DFT results

Q: What does transition-state theory on RPBE with r2SCAN+rVV10's prefactor give for a single Mg adatom on Mo(110) (remark: the same calculation in r2SCAN+rVV10 missed its lab check on barriers)?
A: The rate constant k_hop(25 °C) per path, easiest direction is 3.4e+09 s⁻¹, the rate constant k_hop(100 °C) per path, easiest direction is 1.3e+10 s⁻¹ and the rate constant k_hop(250 °C) per path, easiest direction is 6e+10 s⁻¹.

Task: estimate the transition-state theory on r2SCAN+rVV10 result for a single Ru adatom on Cu(111) with Mg in a quarter of its top layer (remark: not checked against measurements; functionals disagree on its spin; the added element's arrangement is assumed).
Answer: rate constant k_hop(25 °C) per path, easiest direction 0.12 s⁻¹, rate constant k_hop(100 °C) per path, easiest direction 62 s⁻¹, rate constant k_hop(250 °C) per path, easiest direction 73000 s⁻¹ and rate constant k_hop(400 °C) per path, easiest direction 3.7e+06 s⁻¹

Q: What does transition-state theory on rev-vdW-DF2 with r2SCAN+rVV10's prefactor give for a Ti monomer on bare GaN(10-10) (remark: the same calculation in r2SCAN+rVV10 missed its lab check on barriers; the adatom is metastable, as it's lower once it enters or rearranges the surface; assumes that the spin changes freely along the path)?
A: The rate constant k_hop(25 °C) per path, easiest direction is 8.6e-05 s⁻¹, the rate constant k_hop(100 °C) per path, easiest direction is 0.22 s⁻¹, the rate constant k_hop(250 °C) per path, easiest direction is 1700 s⁻¹ and the rate constant k_hop(400 °C) per path, easiest direction is 250000 s⁻¹.

Q: What does transition-state theory on r2SCAN+rVV10 give for Rh/Rh(1 ML)/Ru(0001) with the overlayer pseudomorphic, single adatom (remark: not checked against measurements; the added element's arrangement is assumed)?
A: The rate constant k_hop(25 °C) per path, easiest direction is 7.5e+09 s⁻¹, the rate constant k_hop(100 °C) per path, easiest direction is 2.3e+10 s⁻¹ and the rate constant k_hop(250 °C) per path, easiest direction is 8.2e+10 s⁻¹.

Q: What does transition-state theory on RPBE with r2SCAN+rVV10's prefactor give for an isolated W adatom on W(110) with 0.25 ML of Si substituted into the surface layer (remark: not checked against measurements; the added element's arrangement is assumed)?
A: The rate constant k_hop(25 °C) per path, easiest direction is 2.6e-10 s⁻¹, the rate constant k_hop(100 °C) per path, easiest direction is 7.3e-06 s⁻¹, the rate constant k_hop(250 °C) per path, easiest direction is 0.86 s⁻¹ and the rate constant k_hop(400 °C) per path, easiest direction is 550 s⁻¹.

Task: estimate the transition-state theory on r2SCAN+rVV10 result for a single copper adatom on Ta(110) whose surface layer is a quarter Mg (remark: not checked against measurements; the added element's arrangement is assumed).
Answer: rate constant k_hop(25 °C) per path, easiest direction 0.19 s⁻¹, rate constant k_hop(100 °C) per path, easiest direction 84 s⁻¹, rate constant k_hop(250 °C) per path, easiest direction 87000 s⁻¹ and rate constant k_hop(400 °C) per path, easiest direction 4e+06 s⁻¹

Task: estimate the transition-state theory on r2SCAN+rVV10 result for a single Co adatom on Co(0001) at an N coverage of 0.25 ML (remark: not checked against measurements; the added element's arrangement is assumed; the prefactor is assumed, and may be tenfold off).
Answer: rate constant k_hop(25 °C) per path, easiest direction 0.00014 s⁻¹, rate constant k_hop(100 °C) per path, easiest direction 0.39 s⁻¹, rate constant k_hop(250 °C) per path, easiest direction 3500 s⁻¹ and rate constant k_hop(400 °C) per path, easiest direction 590000 s⁻¹

Task: estimate the transition-state theory on r2SCAN+rVV10 result for an Ir adatom on Ir(111) (remark: this method missed its lab check on barriers).
Answer: rate constant k_hop(25 °C) per path, easiest direction 2.7e+06 s⁻¹, rate constant k_hop(100 °C) per path, easiest direction 4.2e+07 s⁻¹, rate constant k_hop(250 °C) per path, easiest direction 9.7e+08 s⁻¹ and rate constant k_hop(400 °C) per path, easiest direction 5.5e+09 s⁻¹